## tetragonal ordered Mg0.6Hg0.4Se (No. 119), +1.5% biaxial (001) strain at constant perpendicular cell length
r2SCAN meta-GGA results
hole effective mass mh* harmonically averaged over directions: 0.397 m_0
E(ε) − E(0): 3.948 meV/atom
mean in-plane stress σ∥ (positive = tensile): 1.519 GPa